Simulation summary

| crystal | space group | system | method | tensile stress (true) at 15% extension [GPa] | tensile stress (true) at 17.5% extension [GPa] | tensile stress (true) at 18.8% extension [GPa] | tensile stress (true) at 20% extension [GPa] |
|---|---|---|---|---|---|---|---|
| tungsten (W) | Im-3m | ordered alloy with Cd substituting for 1 of 16 W atoms, W15Cd cell in Pm-3m, no net charge, uniaxial-stress tension in [100], other stress components zero | r²SCAN | 23.7 | 24.1 | 23.7 | 21.3 |